Simulation summary

compound; system; theory; largest F-Re-O angle [degrees]; O-Re-O angle [degrees]
gaseous ReO2F3; name: trifluorodioxorhenium; ωB97X-D3(BJ); 126; 109
gaseous ReO2F3⁻; doublet, anion of: trifluorodioxorhenium; ωB97X-D3(BJ); 120; 120